When an yttrium antisite on the strontium site in Sr₆Y₂Al₄O₁₅ (C2, no. 5) (2b lattice site, (x, y, z) = (0, 0.94, 0.5), growth limit where this defect forms most easily) is calculated with r2SCAN with HSE06 band edges (remark: further charges may be stable), the energy of defect formation with the Fermi level at the gap centre is -0.92 eV.